crystal & space group & theory & result & observed \\
\hline
MnCuSb & I-4m2, #119 & DFT (PBE) & mass density 7.059 g/cc; ⟨d_NN⟩ 2.638 Å; length of lattice vector a 4.317 Å; cell length c 6.064 Å; Cu-site bond length averaged over the 8 nearest neighbours 2.638 Å & - \\
silicon diselenide & I-42d, #122 & DFT-LDA & mass density 4.236 g/cc; ⟨d_NN⟩ 2.277 Å; length of lattice vector a 5.666 Å; cell length c 9.086 Å; Se-site bond length averaged over the 2 nearest neighbours 2.277 Å & SiSe2 (Ibam): density 3.65 g/cm³ \\
ReTiS3Se & P3m1, #156 & PBE+D3(BJ) & mass density 6.197 g/cc; ⟨d_NN⟩ 2.425 Å; length of lattice vector a 3.289 Å; cell length c 23.41 Å; Ti-site bond length averaged over the 6 nearest neighbours 2.447 Å & - \\
InScO3 & I4/mcm, #140 & DFT (PBEsol) & mass density 5.480 g/cc; ⟨d_NN⟩ 2.102 Å; length of lattice vector a 5.696 Å; cell length c 7.762 Å; In-site bond length averaged over the 6 nearest neighbours 2.097 Å & - \\